Simulation summary

Compound & Symmetry & Case & Functional & Remark & Result \\
\hline
Ge5SiN8 & F-43m & -3% biaxial strain in the (001) plane, other dimensions held & PBEsol & doubtful & E_strain 34.52 meV/atom \\
zinc-blende CdTe & F-43m & -1.5% biaxial strain in the (001) plane & PBEsol+D3 & - & E_strain 2.060 meV/atom; half-trace of the in-plane stress tensor (compression negative) -0.637 GPa \\
C1 N4 Ti5 & I4/m & (001) biaxial strain, ε = -0.8% & GFN1-xTB (tight binding) & - & E_strain 1.347 meV/atom; half-trace of the in-plane stress tensor (compression negative) -3.332 GPa \\
MoW2N3 & P-62c & +2% biaxial strain in the (11-20) plane, other dimensions held & PET-MAD-S 1.6 (machine-learned potential) & doubtful & E_strain 18.68 meV/atom; half-trace of the in-plane stress tensor (compression negative) 14.22 GPa \\
Cu1 Mg1 Zn1 & Imma & uniaxially strained by +2.4% along [100] & SevenNet-l3i5 (machine-learned potential) & - & E_strain 1.961 meV/atom; σ_uniaxial (tensile > 0) 1.663 GPa \\
Mo3 W1 & R-3m & uniaxially strained by +2.4% along [1-100] & PET-MAD-S 1.6 (machine-learned potential) & - & E_strain 7.235 meV/atom; σ_uniaxial (tensile > 0) 5.989 GPa \\
cubic GaN & - & (110) biaxial strain, ε = +2.4% & PBE & - & E_strain 15.54 meV/atom; half-trace of the in-plane stress tensor (compression negative) 8.416 GPa \\
Al5 Cu1 W2 & P4/mmm & (110) biaxial strain, ε = -1.6% & EAM (force field) & - & E_strain 5.524 meV/atom; half-trace of the in-plane stress tensor (compression negative) -3.488 GPa \\